{"compound": "Co1 S2 Ti6", "space_group": "P6̄2m, No. 189", "method": "vdW-DF-cx", "density of electronic states g(E) within roughly 0.2 eV on either side of the Fermi level [states/eV per atom]": 0.648}
{"compound": "Au2 Sn3", "space_group": "P6₃/mmc, No. 194", "method": "DFT-PBEsol", "density of electronic states g(E) within roughly 0.2 eV on either side of the Fermi level [states/eV per atom]": 0.437}
{"compound": "Co1 Cu3 Ti4", "space_group": "I4mm, No. 107", "system": "(100)-oriented surface, 4.3 Å film", "method": "DFT-r2SCAN", "density of electronic states g(E) within roughly 0.2 eV on either side of the Fermi level [states/eV per atom]": 0.890}
{"compound": "Al4 Mg1 Pd5", "space_group": "P4/mmm, No. 123", "system": "(110)-oriented surface, 8.6 Å film", "method": "DFT-HSE06", "density of electronic states g(E) within roughly 0.2 eV on either side of the Fermi level [states/eV per atom]": 0.329}
{"compound": "N1 Zr2", "space_group": "P3̄m1, No. 164", "system": "(101̄0)-oriented surface, 11.3 Å film", "method": "DFT-r2SCAN", "density of electronic states g(E) within roughly 0.2 eV on either side of the Fermi level [states/eV per atom]": 0.959}
{"compound": "YCo2AlC", "space_group": "Cmcm", "method": "DFT-r2SCAN", "density of electronic states g(E) within roughly 0.2 eV on either side of the Fermi level [states/eV per atom]": 0.513}
{"compound": "Co2 Ni1", "space_group": "I4₁/amd, No. 141", "system": "(001)-oriented surface, 15.5 Å film", "method": "BEEF-vdW", "density of electronic states g(E) within roughly 0.2 eV on either side of the Fermi level [states/eV per atom]": 1.066, "maximum local spin moment [μB]": 1.866}
{"compound": "Ca6ZnAl", "space_group": "I4/mmm", "system": "(100) surface, 10.5 Å film", "method": "DFT-HSE06", "density of electronic states g(E) within roughly 0.2 eV on either side of the Fermi level [states/eV per atom]": 0.552}
{"compound": "Ba3 Pd4 Zn4", "space_group": "I4̄3m, No. 217", "system": "(100)-oriented surface, 7.9 Å film", "method": "DFT-r2SCAN", "density of electronic states g(E) within roughly 0.2 eV on either side of the Fermi level [states/eV per atom]": 0.470}
{"compound": "ordered InAs₀.₅Sb₀.₅", "space_group": "P4/nmm, No. 129", "system": "(100)-oriented surface, 11.3 Å film", "method": "HISS", "density of electronic states g(E) within roughly 0.2 eV on either side of the Fermi level [states/eV per atom]": 0.345}
{"compound": "neptunium antimonide (NpSb)", "space_group": "Fm3̄m, No. 225", "method": "DFT-HSE06", "density of electronic states g(E) within roughly 0.2 eV on either side of the Fermi level [states/eV per atom]": 0.818, "spin polarisation near the Fermi level [%]": 80.86, "maximum local spin moment [μB]": 3.561, "measured": "ordered moment 2.5 μB (NaCl type, for Np)"}
{"compound": "TaCo4Al3", "space_group": "I4/mmm", "method": "HSE12", "density of electronic states g(E) within roughly 0.2 eV on either side of the Fermi level [states/eV per atom]": 0.293, "spin polarisation near the Fermi level [%]": -34.74, "maximum local spin moment [μB]": 1.168}